According to PBEsol, a (100) film of FeAs2 (about 10 Å thick, with Sb for the outermost As) has a D(E) averaged from about 0.2 eV below to about 0.2 eV above E_F of 0.664 states/eV per atom, a spin polarisation of the electronic states near the Fermi level of -4.80 % and a max. atomic spin moment m_s of 1.170 μB.

According to optB88-vdW, CsCl-type RuSi (Pm-3m) (remark: doubtful) has a D(E) averaged from about 0.2 eV below to about 0.2 eV above E_F of 0.134 states/eV per atom.

According to PBEsol, the (11-20) surface plane of CoCu (P-6m2, #187) (6.1 Å film) has a D(E) averaged from about 0.2 eV below to about 0.2 eV above E_F of 1.127 states/eV per atom and a max. atomic spin moment m_s of 1.871 μB.

At the LDA level, an ultrathin sheet of ZrSnSe4 (P2/m, #10) (2 layers) shows a D(E) averaged from about 0.2 eV below to about 0.2 eV above E_F of 0.232 states/eV per atom.

At the PBE level, Mn2NiAu (P4/mmm, #123) shows a D(E) averaged from about 0.2 eV below to about 0.2 eV above E_F of 0.691 states/eV per atom, a mean carrier speed at the Fermi energy of 4.458 10⁵ m/s, a spin polarisation of the electronic states near the Fermi level of -50.16 % and a max. atomic spin moment m_s of 3.720 μB.

According to PBEsol, the (110) surface of PtPdAuIn (Pmm2) (9.5 Å film) has a D(E) averaged from about 0.2 eV below to about 0.2 eV above E_F of 0.392 states/eV per atom.

At the rev-vdW-DF2 level, a sheet of GeTe3S (Cm) (2 layers) shows a D(E) averaged from about 0.2 eV below to about 0.2 eV above E_F of 0.293 states/eV per atom.

According to RPBE, rock-salt cadmium(II) oxide has a D(E) averaged from about 0.2 eV below to about 0.2 eV above E_F of 0.041 states/eV per atom.

According to PBEsol, a thin (0001)-oriented layer of Sb (antimony) (about 7 Å thick) (remark: doubtful) has a D(E) averaged from about 0.2 eV below to about 0.2 eV above E_F of 0.089 states/eV per atom.

At the PBE level, the (010) surface plane of Zr3Ti2C5 (C2/m, #12) (9.2 Å film) shows a D(E) averaged from about 0.2 eV below to about 0.2 eV above E_F of 0.175 states/eV per atom.

At the PBE level, the (100) surface plane of Sn3Ge2 (P4/mbm, #127) (12.0 Å film) shows a D(E) averaged from about 0.2 eV below to about 0.2 eV above E_F of 0.452 states/eV per atom.

At the PBEsol level, the (001) surface plane of tetragonal tungsten disilicide (I4/mmm, #139) (7.8 Å film) shows a D(E) averaged from about 0.2 eV below to about 0.2 eV above E_F of 0.623 states/eV per atom.

According to LDA (VWN), a sheet of 2H-TaS2 (P63/mmc) (2 layers) has a D(E) averaged from about 0.2 eV below to about 0.2 eV above E_F of 0.745 states/eV per atom.

According to revPBE, the (110) surface of TiNi2AuZn2 (P4mm) (4.2 Å film) has a D(E) averaged from about 0.2 eV below to about 0.2 eV above E_F of 0.740 states/eV per atom.

According to PBEsol, In2AlAsSb2 (P3m1, #156) has a D(E) averaged from about 0.2 eV below to about 0.2 eV above E_F of 0.045 states/eV per atom.

According to PBE, the (100) surface of LaFeSi (P4/nmm) (4.0 Å film) (remark: doubtful) has a D(E) averaged from about 0.2 eV below to about 0.2 eV above E_F of 1.383 states/eV per atom.

At the r2SCAN level, hcp scandium (P6_3/mmc, #194) shows a D(E) averaged from about 0.2 eV below to about 0.2 eV above E_F of 1.900 states/eV per atom.

According to r2SCAN, the (010) surface plane of Hf3Zr2N5 (Immm, #71) (4.5 Å film) has a D(E) averaged from about 0.2 eV below to about 0.2 eV above E_F of 0.445 states/eV per atom.

At the r2SCAN level, the (111) surface plane of Al (aluminum) (13.8 Å film) shows a D(E) averaged from about 0.2 eV below to about 0.2 eV above E_F of 0.417 states/eV per atom.

At the PBE level, the (110) surface of MnCoPdNi (Pmm2) (6.5 Å film) shows a D(E) averaged from about 0.2 eV below to about 0.2 eV above E_F of 0.945 states/eV per atom, a spin polarisation of the electronic states near the Fermi level of -67.81 % and a max. atomic spin moment m_s of 3.823 μB.

At the r2SCAN level, the (010) surface of CoPtGeSi (Pmc21) (6.0 Å film) shows a D(E) averaged from about 0.2 eV below to about 0.2 eV above E_F of 0.514 states/eV per atom.

At the PW91 level, the (010) surface plane of Ti2SiGe (C2/m, #12) (7.3 Å film) shows a D(E) averaged from about 0.2 eV below to about 0.2 eV above E_F of 0.750 states/eV per atom.

According to PBE, the (11-20) surface of WMoC (P3m1) (7.6 Å film) has a D(E) averaged from about 0.2 eV below to about 0.2 eV above E_F of 0.700 states/eV per atom.

At the PBEsol level, the (0001) surface plane of HgSn3 (P6_3/mmc, #194) (5.5 Å film) (remark: doubtful) shows a D(E) averaged from about 0.2 eV below to about 0.2 eV above E_F of 0.520 states/eV per atom.